Computed values

DFT-r2SCAN predicts that MoAu$_8$ [I4/mmm, No. 139] has a density of states within about 0.2 eV of the Fermi energy of 0.626 states/eV per atom.

HSE12s predicts that Ta$_5$Se$_4$ [I4/m, No. 87] has a density of states within about 0.2 eV of the Fermi energy of 0.382 states/eV per atom.

MS-B86bl gives ZrTiVTe$_6$ [Cm, No. 8] (remark: not the ground state) a density of states within about 0.2 eV of the Fermi energy of 0.360 states/eV per atom, a DOS spin polarization near E$_F$ of 35.37 % and a largest single-site spin moment (m$_{max}$) of 1.734 Bohr magnetons.

WC predicts that Au$_3$InBi [P3m1, No. 156] has a density of states within about 0.2 eV of the Fermi energy of 0.345 states/eV per atom.

DFT-PBEsol predicts that SrMnAl$_6$ [P4/mmm, No. 123] has a density of states within about 0.2 eV of the Fermi energy of 0.486 states/eV per atom, a DOS spin polarization near E$_F$ of -23.04 %, a largest single-site spin moment (m$_{max}$) of 2.404 Bohr magnetons, an E$_{MCA}$ (positive: easy axis, negative: easy plane) of -0.033 meV atom⁻¹, a magnetocrystalline anisotropy energy per unit volume (positive values favor an easy axis) of -0.276 MJ/m³ and an orbital part of the moment on the most strongly magnetic element of 0.021 Bohr magnetons.

DFT-PBEsol gives Co$_2$Ru$_2$Ni$_3$ [R3m, No. 160] a density of states within about 0.2 eV of the Fermi energy of 1.397 states/eV per atom, a DOS spin polarization near E$_F$ of -39.95 % and a largest single-site spin moment (m$_{max}$) of 1.703 Bohr magnetons.

DFT-PBEsol gives Y2Sc2BiS3 [Cmmm] a density of states within about 0.2 eV of the Fermi energy of 0.429 states/eV per atom, a Voigt–Reuss–Hill shear modulus of 43.60 GPa, a polycrystalline Young's modulus (Hill) of 112.5 GPa, a Poisson's ratio (Voigt–Reuss–Hill average) of 0.290, an aggregate compressional wave velocity V$_P$ of 5.116 km/s and a transverse sound velocity v$_t$ of the polycrystalline aggregate of 2.781 km/s.

vdW-DF-cx predicts that Ta$_5$W$_2$ [C2/m, No. 12] has a density of states within about 0.2 eV of the Fermi energy of 0.926 states/eV per atom.